[DFT-r2SCAN] AlCd2LiSe4 (I-4), neutral Se vacancy, supercell of 40 atoms: computed largest spacing between adjacent energy levels near the Fermi level = 1.972 eV, computed HOMO-LUMO gap = 1.972 eV
[DFT-HSE06] ILiNi2O6 (R3), neutral O vacancy (4-fold site), supercell of 40 atoms: computed largest spacing between adjacent energy levels near the Fermi level = 1.282 eV, computed HOMO-LUMO gap = 1.282 eV, net spin magnetization integrated over the cell = 0.000 μB, maximum local spin moment = 1.697 μB
[DFT (LDA)] CN4Si2 (Pc): computed largest spacing between adjacent energy levels near the Fermi level = 4.264 eV, computed HOMO-LUMO gap = 4.264 eV
[DFT-HSE06] F6TaTl (R-3), neutral Tl vacancy, supercell of 32 atoms (remark: doubtful: the run may have ended in a false, metastable or unconverged electronic or spin state): computed largest spacing between adjacent energy levels near the Fermi level = 3.663 eV, net spin magnetization integrated over the cell = 0.994 μB, maximum local spin moment = 0.213 μB